When monoclinic PtPdSe4 (space group P21/c, no. 14) (+1% biaxial strain parallel to (001), zero out-of-plane strain) is calculated with rev-vdW-DF2, the mean nearest-neighbour (NN) spacing is 2.456 Å, the shortest bond length from Se to its first coordination sphere is 2.446 Å and the maximum distance from Se to its first-shell neighbors is 2.479 Å.

We ran PBEsol on rhombohedral Li2VBiO6 (space group R3, no. 146) (lattice fixed to that of Li2NbBiO6) and found that its mean nearest-neighbour (NN) spacing is 1.947 Å and its V-site bond length averaged over the 6 nearest neighbours is 1.922 Å.

We ran PBE on hexagonal Ta5NbC6 (space group P-6, no. 174) (lattice fixed to that of Ta5NbN6) and found that its mean nearest-neighbour (NN) spacing is 2.134 Å and its C-site bond length averaged over the 5 nearest neighbours is 2.151 Å.

We ran PBE on B1 lithium hydride (uniaxially strained by +3% along [110], zero transverse strain) and found that its mean nearest-neighbour (NN) spacing is 1.999 Å, its shortest bond length from H to its first coordination sphere is 1.999 Å and its maximum distance from H to its first-shell neighbors is 2.029 Å.

When CaF2-type cobalt disilicide (+1% biaxial strain parallel to (001), zero out-of-plane strain) is calculated with PBEsol, the mean nearest-neighbour (NN) spacing is 2.322 Å, the shortest bond length from Co to its first coordination sphere is 2.322 Å and the maximum distance from Co to its first-shell neighbors is 2.322 Å.

When In8Te3Se3S2 (space group P3m1) (+1.5% shear strain between [1-100] and [0001]) is calculated with PBE+D3(BJ), the mean nearest-neighbour (NN) spacing is 2.701 Å, the shortest bond length from S to its first coordination sphere is 2.589 Å and the maximum distance from S to its first-shell neighbors is 2.595 Å.

When orthorhombic TiCr2NbO8 (space group Cmmm, no. 65) (lattice fixed to that of TiRu2NbO8) is calculated with r²SCAN, the mean nearest-neighbour (NN) spacing is 1.969 Å and the Cr-site bond length averaged over the 6 nearest neighbours is 1.982 Å.

When hexagonal InSc3N4 (space group P-6m2, no. 187) (shear strain of +1.5% between the [11-20] and [0001] directions) is calculated with PBE, the mean nearest-neighbour (NN) spacing is 2.161 Å, the shortest bond length from N to its first coordination sphere is 2.161 Å and the maximum distance from N to its first-shell neighbors is 2.406 Å.

When HfZr5Au2Ag (space group Fmm2) (+4.5% biaxial strain in the (001) plane, other dimensions held) is calculated with r²SCAN, the mean nearest-neighbour (NN) spacing is 3.002 Å, the shortest bond length from Ag to its first coordination sphere is 3.037 Å and the maximum distance from Ag to its first-shell neighbors is 3.311 Å.

We ran PBE+D3(BJ) on hexagonal InGaTe2 (space group P-6m2, no. 187) (+1.6% biaxial strain parallel to (0001), zero out-of-plane strain) and found that its mean nearest-neighbour (NN) spacing is 2.704 Å, its shortest bond length from Te to its first coordination sphere is 2.731 Å and its maximum distance from Te to its first-shell neighbors is 2.842 Å.

When a sheet of ZrSnSe4 (+1% biaxial strain in its plane) is calculated with PBEsol, the mean nearest-neighbour (NN) spacing is 2.689 Å, the geometric thickness (center to center of the outermost atoms) is 3.166 Å, the shortest bond length from Se to its first coordination sphere is 2.677 Å and the maximum distance from Se to its first-shell neighbors is 2.787 Å.

When ScGaO3 (space group R3c) (on the lattice of InGaO3) is calculated with PBEsol, the mean nearest-neighbour (NN) spacing is 1.985 Å and the Sc-site bond length averaged over the 6 nearest neighbours is 2.138 Å.

We ran PBEsol on tetragonal Cu2InAlS4 (space group I-4, no. 82) (lattice fixed to that of Cu2InAlSe4) and found that its mean nearest-neighbour (NN) spacing is 2.409 Å and its S-site bond length averaged over the 4 nearest neighbours is 2.450 Å.

We ran PBE+D3(BJ) on 1T-NbTe2 (space group P-3m1) (+1.12% shear strain between [1-100] and [0001]) and found that its mean nearest-neighbour (NN) spacing is 2.788 Å, its shortest bond length from Te to its first coordination sphere is 2.788 Å and its maximum distance from Te to its first-shell neighbors is 2.792 Å.

We ran PBE on Zn3STe2 (space group Cm) (+3% biaxial strain in the (010) plane, other dimensions held) and found that its mean nearest-neighbour (NN) spacing is 2.530 Å, its shortest bond length from Te to its first coordination sphere is 2.636 Å and its maximum distance from Te to its first-shell neighbors is 2.765 Å.

When tetragonal Y2ScAlO6 (space group P4/mmm, no. 123) (lattice fixed to that of La2ScAlO6) is calculated with PBE, the mean nearest-neighbour (NN) spacing is 2.084 Å and the Y-site bond length averaged over the 12 nearest neighbours is 2.794 Å.

We ran r²SCAN on tetragonal Sr2CuCl4I2 (space group I4/mmm, no. 139) (under 3 GPa) and found that its mean nearest-neighbour (NN) spacing is 2.555 Å.

When trigonal FeMoPSb (space group P3m1, no. 156) (lattice fixed to that of FeMoPAs) is calculated with PBEsol, the mean nearest-neighbour (NN) spacing is 2.290 Å and the Sb-site bond length averaged over the 6 nearest neighbours is 2.515 Å.

When fluorite-type barium chloride (uniaxially strained by +1.5% along [001], zero transverse strain) is calculated with PBE, the mean nearest-neighbour (NN) spacing is 3.208 Å, the shortest bond length from Cl to its first coordination sphere is 3.208 Å and the maximum distance from Cl to its first-shell neighbors is 3.208 Å.

When CuO (space group P42/mmc) (+4.5% biaxial strain in the (100) plane, other dimensions held) is calculated with PBEsol, the mean nearest-neighbour (NN) spacing is 1.990 Å, the shortest bond length from O to its first coordination sphere is 1.981 Å and the maximum distance from O to its first-shell neighbors is 2.019 Å.

When tetragonal CaPbTi2O6 (space group P4/mmm, no. 123) (lattice fixed to that of SrPbTi2O6) is calculated with r²SCAN, the mean nearest-neighbour (NN) spacing is 2.112 Å and the Ca-site bond length averaged over the 12 nearest neighbours is 2.737 Å.

When NaSn2 (space group I4/mmm) (on the lattice of NaIn2) is calculated with PBEsol, the mean nearest-neighbour (NN) spacing is 3.236 Å and the Sn-site bond length averaged over the 12 nearest neighbours is 3.289 Å.

When clinopyroxene cobalt metagermanate (NM calculation) is calculated with r²SCAN (remark: doubtful: two programs disagree under PBEsol), the mean nearest-neighbour (NN) spacing is 1.822 Å.

When cubic CsPbI3 (cesium lead triiodide) (space group Pm-3m, no. 221) (lattice fixed to that of CsPbBr3) is calculated with PBE, the mean nearest-neighbour (NN) spacing is 3.246 Å and the I-site bond length averaged over the 2 nearest neighbours is 2.997 Å.